DFT results

[PBEsol] wurtzite SiGe (P63mc), -1.2% uniaxial strain along [11-20]: mean lateral strain ε_lat = 0.225 %
[PBEsol] InGaAl2O6 (No. 146), uniaxial [0001] strain of +2.4%: mean lateral strain ε_lat = -0.453 %
[PBE+D3(BJ)] SnPt2Te6 (No. 164), uniaxial [0001] strain of -2.4%: mean lateral strain ε_lat = 0.671 %
[rev-vdW-DF2] h-boron nitride, uniaxial [0001] strain of -2.4%: mean lateral strain ε_lat = -0.007 %